DFT results

compound  symmetry  case  theory  remark  result
VNb₃  Cmcm  -  DFT (PBEsol)  -  density of states within about 0.2 eV of the Fermi level 1.478 states/eV per atom
Sr2TiIrO6  C2/m  -  AM05  -  density of states within about 0.2 eV of the Fermi level 0.432 states/eV per atom
TiNb4  C2/m  -1.6% uniaxial strain along [100]  DFT (PBEsol)  -  density of states within about 0.2 eV of the Fermi level 1.522 states/eV per atom; energy relative to the unstrained cell 1.795 meV/atom; uniaxial stress, positive in tension -1.738 GPa
CuPtF₄  Immm  -  WC  -  density of states within about 0.2 eV of the Fermi level 0.845 states/eV per atom
tantalum diselenide  P4₂/mnm  -  TASK  -  density of states within about 0.2 eV of the Fermi level 0.456 states/eV per atom
ordered Ta₀.₆₂₅Nb₀.₃₇₅  P4/mmm  -0.75% biaxial strain in the (001) plane  r2SCAN meta-GGA  -  density of states within about 0.2 eV of the Fermi level 1.373 states/eV per atom; mean in-plane stress, positive in tension -1.963 GPa
AlMo₄GeC₂  P-6m2  -2.4% biaxial strain in the (10-10) plane  r²SCAN+rVV10  -  density of states within about 0.2 eV of the Fermi level 0.516 states/eV per atom; energy relative to the unstrained cell 19.57 meV/atom; mean in-plane stress, positive in tension -10.18 GPa
rutile vanadium dioxide  -  +2.4% uniaxial strain along [110]  r2SCAN meta-GGA  -  density of states within about 0.2 eV of the Fermi level 0.467 states/eV per atom; spin polarisation near the Fermi level 100 %; largest spin moment on one atom 1.165 μB; energy relative to the unstrained cell 7.568 meV/atom; uniaxial stress, positive in tension 10.37 GPa
Ir₃Pd₃PtFe  Pmm2  -  GAM  -  density of states within about 0.2 eV of the Fermi level 1.157 states/eV per atom; spin polarisation near the Fermi level -1.06 %; largest spin moment on one atom 3.280 μB
ordered TiIn₀.₅Al₀.₅  P4/mmm  +1.6% biaxial strain in the (100) plane  vdW-DF3-opt2  -  density of states within about 0.2 eV of the Fermi level 0.835 states/eV per atom; mean Fermi velocity 3.107 10⁵ m/s
NiMn₄Ta₅  P4/mmm  +2% biaxial strain in the (001) plane  DFT (PBEsol)  -  density of states within about 0.2 eV of the Fermi level 0.617 states/eV per atom; energy relative to the unstrained cell 12.56 meV/atom; mean in-plane stress, positive in tension 7.192 GPa
GaIn₈Si  P1  -  HSE06 hybrid DFT  -  density of states within about 0.2 eV of the Fermi level 0.393 states/eV per atom
AgRh₇  Fm-3m  +1.2% biaxial strain in the (001) plane  DFT (PBEsol)  -  density of states within about 0.2 eV of the Fermi level 1.590 states/eV per atom; energy relative to the unstrained cell 4.520 meV/atom; mean in-plane stress, positive in tension 4.157 GPa
Bi₂CuAgBa  P4/nmm  -  HSE06 hybrid DFT  -  density of states within about 0.2 eV of the Fermi level 0.300 states/eV per atom
Au7Ge  Fm-3m  -  PBEsol+SOC  doubtful  density of states within about 0.2 eV of the Fermi level 0.338 states/eV per atom
Sc₂SiSe  R-3m  on the lattice of Sc2SiS  SCAN+rVV10  -  density of states within about 0.2 eV of the Fermi level 0.220 states/eV per atom; mean Fermi velocity 5.552 10⁵ m/s